First-principles data

DFT-PBEsol gives Sn substituting for P in chalcopyrite CdGeP2 (I-42d) (1 in 16) (remark: doubtful) a substitution energy of 1.3 eV.
r2SCAN+SOC predicts that SnZn6Ag6 (C2/m) (remark: doubtful: the cell's symmetry or starting geometry may have kept it from a lower structure) has a N(E) within ~0.4 eV of EF of 0.251 states/eV per atom.
r2SCAN+rVV10 predicts that substitutional silicon on the aluminum site (next to 6 Al and 4 Ni) in Al7Ni5Ca (C2) (substitution level 1/14) has a N(E) within ~0.4 eV of EF of 0.428 states/eV per atom.
MS-PBEl predicts that a neutral vacant arsenic site (site 1 of 5) in Ga4B2As5Sb (P3m1) (cell size N_atoms = 36) has a computed energy separation between the highest filled and lowest empty states of 0.000 eV.
DFT-HSE06 gives the (100) facet of SnCa2O4 (Pbam) (t_film = 14.3 Å) a surface energy per unit area of 1.7 J m⁻².
OFR2 predicts that neutral interstitial mercury in ordered Mg0.2Cd0.4Hg0.4Te (Cm) (pure-element reservoirs, 30-atom supercell) (remark: doubtful: it includes the strain energy of another functional's geometry) has a ΔEf of 1.0 eV.
DFT-HSE06 predicts that Sn4Ge4SeSTe6 (Pm) has an E_onset (α = 10 μm⁻¹) of 0.801 eV, a reflectivity R(λ = 589 nm) of 74.89 %, an index of refraction n for 589 nm light of 4.569, a k at 589 nm of 6.463, an index of refraction n for 193 nm light of 1.090 and a k at 193 nm of 2.091.
DFT-HSE06 predicts that In3SbSe2 (I4/mmm) (remark: doubtful) has a N(E) within ~0.4 eV of EF of 0.245 states/eV per atom.
HSEsol gives the (010) facet of CdCa2As2 (Cmc2_1) (t_film = 16.2 Å) an electron affinity of 2.4 eV.
r2SCAN+SOC gives substitutional molybdenum on the rhodium site in Rh3Ti (Pm-3m) (substitution level 1/24) a substitution energy of 0.9 eV.
DFT-HSE06 predicts that the (101) facet of IrCr (P4/mmm) (t_film = 4.3 Å) has a N(E) within ~0.2 eV of EF of 0.667 states/eV per atom.
DFT-r2SCAN gives LaGe (P2_1/m) a N(E) within ~0.4 eV of EF of 0.743 states/eV per atom.
DFT-HSE06 gives the (111) surface of Cu2P (Fm-3m) (6.2 Å film) (remark: doubtful: it includes the strain energy of another functional's geometry) a surface energy per unit area of 0.8 J m⁻².
DFT-r2SCAN gives a neutral vacant tellurium site (4-fold site) in Sc4AsTe4 (C2/m) (pure-element reservoirs, 27-atom supercell) a ΔEf of 3.5 eV.
rVV10 gives Ge2ZrF8 (C2/m) (remark: without LO-TO splitting) a highest phonon wavenumber at q = 0 (without LO–TO splitting) of 566 cm-1.
DFT-PBEsol gives SnPb4Se5 (C2/m) a volume of 28 A^3/atom.
DFT-r2SCAN gives Sn6InCu3Au2 (R-3) a N(E) within ~0.4 eV of EF of 0.367 states/eV per atom.
DFT-PBEsol predicts that the (100) facet of NiMnSrGe2 (I-4m2) (t_film = 6.2 Å) has a mean nearest-neighbour distance of 2.499 angstrom, a film thickness t from the outermost nuclear positions of 4.262 angstrom and a shortest interatomic distance of 2.270 angstrom.
DFT-r2SCAN gives the (0001) facet of Zr3N2 (R-3c) (t_film = 10.4 Å) a mean nearest-neighbour distance of 2.179 angstrom, a film thickness t from the outermost nuclear positions of 9.546 angstrom and a shortest interatomic distance of 2.051 angstrom.
DFT-PBEsol predicts that VSc2AsO8 (I-4m2) has a Voigt–Reuss–Hill shear modulus of 59.74 GPa, a Hill-averaged Young's modulus of 159.2 GPa, a highest Gamma-point phonon wavenumber of the calculated cell of 919.2 cm-1, an excess enthalpy over a mechanical mixture of I41/amd ScVO4 and I41/amd ScAsO4 of 1.267 meV/atom, a VRH Poisson's ratio of 0.333 and a longitudinal acoustic velocity (polycrystalline average) of 7.629 km s⁻¹.
vdW-DF-cx predicts that a (110)-oriented slab of CrTa3 (film thickness ~9 Å) has a computed band gap of 0.0 eV.
HISS gives neutral selenium on the sulfur site (site 2 of 5) in ordered ZnS0.625Se0.125Te0.25 (P3m1) (cell size N_atoms = 48) a computed largest eigenvalue gap in the neighborhood of the Fermi level of 1.645 eV and a computed energy separation between the highest filled and lowest empty states of 1.645 eV.
DFT-PBEsol gives substitutional molybdenum on the platinum site in L1₁-ordered CuPt (substitution level 1/16) a N(E) within ~0.4 eV of EF of 0.570 states/eV per atom.
HISS predicts that the (010) facet of CoBa2B2O6 (C2/m) (t_film = 7.9 Å) (remark: not the ground state) has an IP of 6.5 eV.